crystal	system	theory	remark	binding energy referenced to interstitial fluorine 5.3 Å inside the silicon (positive when bound, Fermi level at the silicon valence band edge) [eV]	BE vs. interstitial F at depth 5.3 Å in Si (E_F at Si midgap, positive = bound) [eV]	E_bind w.r.t. interstitial F lying 5.3 Å into the Si (ε_F = E_CBM of Si, positive if exothermic) [eV]
Si(001)/Si4O5N2 system	Si dangling bond (backed by three Si, a centre of the Pb family) with added F near the interface, d_int = 0.9 Å (in Si, from interface #1)	r2SCAN meta-GGA	one site in one model; the site was built around H, so may be tight; a lower structure may be missing; not checked against measurements	1.92	2.30	2.48